With HSE06@PBE, we obtain for Tl2Y2S3O (space group Pm) a calculated energy band gap of 1.90 eV.